Calculations on a Sc2MnRh3(100) slab in Cmmm (4.4 Å slab) with DFT-HSE06 yield a density of states within about 0.2 eV of the Fermi level of 0.347 states/eV per atom, a spin polarisation near the Fermi level of -23.31 % and a largest spin moment on one atom of 4.459 μB. Calculations on a (10-11)-oriented film of PtAg (approximately 9 Å in thickness, {20-21}-oriented in the parent hexagonal frame, copper in place of the outermost silver) with DFT (LDA) yield a density of states within about 0.2 eV of the Fermi level of 0.816 states/eV per atom. Calculations on a (001) film of Mo2Pd3 (about 10 Å thick ({100} on the underlying cubic axes)) with DFT-PBEsol yield a density of states within about 0.2 eV of the Fermi level of 0.881 states/eV per atom. Calculations on a Hf2ZrVN4(11-20) slab in R3m (6.3 Å slab) with DFT-HSE06 yield a density of states within about 0.2 eV of the Fermi level of 0.264 states/eV per atom.